{"formula": "one Mo atom on free-standing graphene with a single C vacancy, at 4% biaxial tension", "case": "where it lands, in a periodic sheet of 71 atoms", "xc": "r2SCAN+rVV10", "adatom-side work function [eV]": 4.06}
{"formula": "amorphous InGaZnO4 (cooled at 3 K/ps)", "case": "In atom (bonded to 5 O; 2.51 Å from the defect) at an O vacancy holding two H (charge 0; as two H on metals; the missing O was bonded to 1 In, 1 Ga and 2 Zn; nearest metals Ga at 1.9 Å, Zn at 2.2 Å, In at 2.4 Å, Zn at 2.5 Å and Ga at 3.5 Å)", "xc": "HSE06 on r2SCAN geometries", "remark": "such values missed their lab check, which had only other elements; a learned potential made the glass", "¹¹⁵In quadrupolar coupling constant C_Q [MHz]": -206}
{"formula": "Cr adatom on free-standing 1L 1H-WSe₂ with one top-face Se atom exchanged for O", "xc": "r2SCAN+rVV10", "remark": "not checked against measurements; assumes that the spin changes freely", "permeation barrier through the sheet from the upper side, relative to the adsorption site where the atom lands [eV]": 2.43, "through-layer migration barrier for an atom landing on the lower face, relative to its landing site [eV]": 2.21}
{"formula": "unmodified platinum (111)", "case": "ordered monolayer of the thiol C4H10S (R-SH → RS* + ½ H2, R = butyl), packing density 3.75 molecules/nm², 1 per supercell", "xc": "optB88-vdW on rev-vdW-DF2 geometries", "remark": "this kind of calculation missed its lab check; such changes were mostly too negative; noisy by about 0.05 eV", "work function shift ΔΦ on coating [eV]": -2.06}